{"compound": "SrScSb", "space_group": "P4/nmm, tetragonal", "system": "neutral strontium self-interstitial (Sr(i)), 24-atom cell, μi = μi(pure element)", "method": "DFT-PBEsol", "defect formation enthalpy ΔHf [eV]": 2.83}
{"compound": "Sc5N4", "space_group": "R-3m, rhombohedral", "system": "neutral scandium vacancy defect (Vac(Sc)) (site 3 of 3), 36-site supercell, μ_N at the N-rich limit", "method": "SevenNet-0 (machine-learned potential)", "defect formation enthalpy ΔHf [eV]": 1.61}
{"compound": "Hf2ZrTaS8", "space_group": "P2/m, monoclinic", "system": "neutral zirconium on the hafnium site (Zr(Hf)) (site 1 of 2), 24-atom cell, μi = μi(pure element)", "method": "rev-vdW-DF2", "remark": "doubtful: it includes the strain energy of another functional's geometry", "defect formation enthalpy ΔHf [eV]": 0.22}
{"compound": "ordered PtS1.25Te0.75", "space_group": "Pm, monoclinic", "system": "neutral sulfur vacancy defect (Vac(S)) (site 5 of 5), 24-atom cell, μi = μi(pure element)", "method": "r2SCAN+rVV10", "defect formation enthalpy ΔHf [eV]": 2.06}
{"compound": "Hf2ZrN2", "space_group": "R3m, rhombohedral", "system": "neutral hafnium vacancy defect (Vac(Hf)) (site 2 of 2), 35-atom cell, μi = μi(pure element)", "method": "DFT-r2SCAN", "defect formation enthalpy ΔHf [eV]": 3.27}
{"compound": "Hf2CuZn6", "space_group": "P-3m1", "system": "neutral Zn-on-Hf antisite, 27-atom cell, from the pure elements", "method": "optB88-vdW", "remark": "doubtful: it includes the strain energy of another functional's geometry", "defect formation enthalpy ΔHf [eV]": 1.51}
{"compound": "CsVP2S7", "space_group": "C2, monoclinic", "system": "neutral sulfur on the phosphorus site (S(P)), 33-atom cell, μi = μi(pure element)", "method": "DFT-HSE06", "defect formation enthalpy ΔHf [eV]": 3.13}
{"compound": "Ga2Al2N3P", "space_group": "R3m, rhombohedral", "system": "neutral nitrogen on the phosphorus site (N(P)), 32-atom cell, μi = μi(pure element)", "method": "DFT-r2SCAN", "defect formation enthalpy ΔHf [eV]": -1.56}